Computed values

Within r²SCAN ΔSCF on r²SCAN+rVV10 geometries, a C atom (in a molecule with no bond to the surface; bonded to H and 2 C; one of 5 alike) of intact adsorbed aniline on α-cristobalite SiO2(101) with 4.9 single silanols per nm² (coverage 0.61 per nm²) (remark: its lab check passed, but had no case like this) is found to have a core-level C 1s binding energy (from the vacuum level of the adsorbate-free surface, calibrated to one measured line) of 290.22 eV.
Magnesium incorporated on the yttrium sublattice (Mg_Y) in rhombohedral yttrium oxyfluoride was studied in HSE06 (remark: the host's gap may be too narrow; not checked against measurements), where its transition level above valence band (+1/-1) equals 1.71 eV and its transition level below conduction band (+1/-1) equals 4.91 eV.
Within PBEsol, randomly placed Ir vacancies in IrAl (Pm-3m, No. 221) (2.8 defects per 100 lattice sites, i.e. 6% of the Ir sublattice) is found to have a density of states at the Fermi level of 0.16 states/(eV atom).
Within RPBE//rev-vdW-DF2, CNH2/HfN(100) with mixed Hf/N termination (remark: the same calculation in rev-vdW-DF2 missed its lab check; the program warned about an electronic state) is found to have a formation energy (against CH4(g), NH3(g) and H2(g)) of 3.17 eV.
Within LAK on r²SCAN geometries, the 60 In atoms in non-crystalline In–Ga–Zn oxide with [In]:[Ga]:[Zn] = 10:1:1 (quenched, defect-free, sample ID 3) (remark: such values missed their lab check, which had only other elements; a learned potential made the glass) is found to have a mean size of the quadrupole coupling C_Q of ¹¹⁵In (over all) of 196 MHz, a mean size of the quadrupole coupling C_Q of ¹¹⁵In (over the 4 bonded to 4 O) of 215 MHz, a mean size of the quadrupole coupling C_Q of ¹¹⁵In (over the 22 bonded to 5 O) of 215 MHz, a mean size of the quadrupole coupling C_Q of ¹¹⁵In (over the 31 bonded to 6 O) of 181 MHz and a mean size of the quadrupole coupling C_Q of ¹¹⁵In (over the 3 bonded to 7 O) of 187 MHz.
Within r²SCAN+rVV10, the Ruddlesden-Popper phase Ba3Ti2O7 (I4/mmm phase, (001) film, biaxial strain of -2%) (remark: not checked against measurements) is found to have an effective coordination number of Ti of 6, a largest displacement of Ti from its ideal site of 0.01 Å and a largest displacement of O from its ideal site of 0.11 Å.
Within LAK on r²SCAN geometries, a Ga atom (bonded to 4 O; 2.78 Å from the defect) at interstitial H (charge -1; as a hydroxyl; nearest metals Ga at 2.4 Å, Ga at 2.5 Å, Ga at 2.5 Å, Ga at 2.8 Å and In at 2.9 Å) in amorphous In-Ga-O with In:Ga = 1:1 (remark: such values missed their lab check; a learned potential made the glass; it may ionize in a larger cell; metals trap two of the electrons, and in HSE06 such forms are almost never as stable as charge +1; includes a lasting rearrangement of the glass) is found to have a quadrupole coupling C_Q of ⁷¹Ga of -25.8 MHz.
Within HSE06 ΔSCF on r²SCAN+rVV10 geometries, a C atom (bonded to 2 H, N and C; one of 2 alike) of intact adsorbed HNEt2 on bare Si(100), with buckled dimers (p(2×2)) (coverage 0.85 per nm²) (remark: not checked against measurements) is found to have a core-level C 1s binding-energy shift (relative to C bonded to 2 H, N and C in gaseous HNEt2) of 0.25 eV.
gaseous Rh(PMe3) (name: (trimethylphosphine)rhodium) was studied in ωB97M-V//ωB97X-D3(BJ) (remark: not checked against measurements; unsure, as CCSD(T) disagrees; more diffuse functions might bind the anion more; the ion is at best metastable), where its adiabatic electron affinity equals -0.02 eV and its anion vertical detachment energy equals 0.12 eV.
hexagonal wurtzite Ga0.75Sc0.25N with compensating cation and N vacancies at sublattice site fractions of 4.17% and 4.17% respectively (zero stress, one Ga34Sc12N46 special quasirandom structure (SQS), single-domain) was studied in PBEsol (remark: not checked against measurements), where its elastic constant C11 equals 237 GPa, its elastic constant C12 equals 101 GPa, its elastic constant C13 equals 84 GPa, its elastic constant C33 equals 231 GPa and its elastic constant C44 equals 58 GPa.
Ca-doped BaTiO3 perovskite (6 Ca replacing Ba per 8 f.u.) (single stress-free SQS, space group P42mc, pseudocubic axes a ≤ b ≤ c, single-domain response at 0 K and constant strain) was studied in PBEsol (remark: the same calculation in r2SCAN+rVV10 missed its lab check; the perovskite cell's tilts and polarity may come from its cation order; the cell is polar, so this may be a frozen ferroelectric's response), where its mean static permittivity equals 175, its static permittivity along a equals 244, its static permittivity along b equals 244 and its static permittivity along c equals 37.1.
Within PBEsol, Pca2₁ ZrO2 with 3.12% Ca on cation sites, compensated by vacancies on 1.56% of O sites ((111) epitaxial film, biaxial strain of -2%, alloy modelled by one Zr31CaO63 SQS, spatially uniform switching via a tetragonal structure) (remark: the same calculation in r2SCAN+rVV10 missed its lab check; real films switch at far lower fields) is found to have an intrinsic coercive field from the path's steepest slope (forward) of 7.3 MV/cm and an intrinsic coercive field from the path's steepest slope (backward) of 6.1 MV/cm.
A Ga atom (bonded to 5 O at 1.88 to 2.29 Å) in reduced-density amorphous InGaZnO4 (ρ = 5.53 g cm⁻³) (quenched, defect-free, sample ID 4) was studied in HSE06 on r²SCAN geometries (remark: such values missed their lab check; a learned potential made the glass), where its quadrupole coupling C_Q of ⁷¹Ga equals 7.0 MHz.
Within r²SCAN+rVV10, an interstitial proton bonded to nitrogen at a (11-20)-oriented 180° domain wall of wurtzite AlN (armchair IDB, charge state q = +1, defect coverage of 1 per 107 Å² of domain wall) (remark: not checked against measurements; the defect partly reverses its neighbours; uncorrected for its images' field, which can attract the wall) is found to have a binding energy to the wall (positive if they attract) of 0.450 eV and a size of its energy difference between the two domains of 0.000 eV.
The reaction O-H* + hexyne → O-(hexyne·H)* (hexyne = 3-hexyne) on amorphous Al2O3 with 7.2 OH per 100 Å² of surface (1.11 nm² surface unit cell) was studied in HSE06-D3(BJ)//r²SCAN+rVV10 (remark: not checked against measurements; includes a surface proton's move; one patch of a glass that a learned potential made; the slab has a lower form), where its reaction energy (from the separated reactants to the adsorbed products, with the surface annealed) equals -0.74 eV.
the gas-phase ion-pair dissociation e⁻ + BOCl → BCl⁺ + O⁻ + e⁻ was studied in B2GP-PLYP-D3(BJ)//ωB97X-D3(BJ) (remark: not checked against measurements), where its thermochemical threshold energy at 0 K equals 16.64 eV.
a-InGaZnO (In:Ga:Zn = 3:1:2) with one O atom replaced by F (site: O, original coordination: 2 Zn (1.96, 2.05 Å) + 2 In (2.11, 2.31 Å), Fermi level: CBM, reference states: ½F2 and ½O2) was studied in r2SCAN (remark: a learned potential made the glass; not checked against measurements; one site in one model), where its formation energy (charge +1) equals -1.64 eV.
Within TASK, a Si dangling bond (backed by three Si) near the interface of nitrided SiO2 on Si(001) (1.4 Å into the Si from interface 1) (remark: one site in one model; the same calculation in HSE06 failed its lab check) is found to have an effective correlation energy U (charge 0) of 1.00 eV.
a 2-atom silver cluster supported on monolayer HfS2 in the 1T phase (most stable structure located, not reacted with the substrate) was studied in r²SCAN+rVV10 (remark: this method missed its lab check), where its binding energy per atom against isolated adatoms (positive if bound) equals -0.02 eV, its energy to detach one atom as an isolated adatom equals -0.03 eV, its energy per atom relative to the bulk metal equals 1.71 eV and its binding energy per atom against free atoms (positive if bound) equals 1.46 eV.
AlN (wurtzite), Sc content 45.8% of cation sites (fully relaxed, single Al26Sc22N48 SQS) was studied in r2SCAN, where its lattice constant a equals 3.338 Å and its lattice constant c equals 4.961 Å.
an unsupported 5-cation-layer slab model of the rutile (P42/mnm) SnO2 (110) surface (adsorbate-free) was studied in r²SCAN+rVV10 (remark: the same calculation in HSE06 missed its lab check; the k-mesh can miss a band edge), where its ionisation energy (from the bulk band edge, mean of both faces) equals 8.20 eV.
The removal of one surface atom as Mo(g) on Mo(110) slab, initially bare, with Cl surface coverage of 3.6 atoms per square nanometre (surface unit cell of 0.84 nm²) was studied in rev-vdW-DF2//r²SCAN+rVV10 (remark: not checked against measurements; an upper bound), where its removal energy (at the easiest site found, with any ligands taken from the surface) equals 7.68 eV.
SiGe (F-43m) with P on 3.12% of the Si sites (7.3×10²⁰ cm⁻³) (ordered alloy, periodic array of neutral dopants, at the undoped r2SCAN lattice, no spin-orbit coupling) was studied in TASK on r²SCAN geometries (remark: not checked against measurements), where its Fermi level above the conduction band edge (undoped host with as many electrons in rigid bands) equals 0.237 eV and its density of states at the Fermi level (undoped host with as many electrons in rigid bands) equals 4.6e+21 per eV per cm³.
the gas-phase dissociative electron attachment e⁻ + AlMe2I → AlMe2 + I⁻ was studied in r²SCAN-D4//ωB97X-D3(BJ) (remark: not checked against measurements), where its thermochemical threshold energy at 0 K equals 0.70 eV.